Q: What does r2SCAN give for Ti6Bi2O [#12]?
A: The mean Bi-site bond distance (CN = 8) is 2.882 Å.